DFT results

substitutional Co at the Σ5(310)[001] symmetric tilt grain boundary in fcc Cu, 1 Co atom per 0.20 nm² of GB, loaded normal to the GB at 0 K, lateral dimensions fixed, 40-site bicrystal, minimum width 3.6 Å, GB spacing 12 Å, strain relative to the clean bicrystal length, tension positive
functional: RPBE
normal stress (at 0% strain): 1.0 GPa
normal stress (at 3% strain): 4.9 GPa
normal stress (at 6% strain): 8.1 GPa

Σ3 (111)[1-10] symmetric tilt grain boundary in L12 Al3Sc, 0 K tensile test along the boundary normal without Poisson contraction, 40-site bicrystal, smallest width 5.8 Å, boundary separation 12 Å, cutoff energy 450 eV, strain referenced to the pristine bicrystal length, tensile positive
functional: RPBE
normal stress (at 0% strain): 0.1 GPa
normal stress (at 3% strain): 4.4 GPa
normal stress (at 6% strain): 7.7 GPa
normal stress (at 9% strain): 9.9 GPa
normal stress (at 12% strain): 11.1 GPa
normal stress (at 15% strain): 11.8 GPa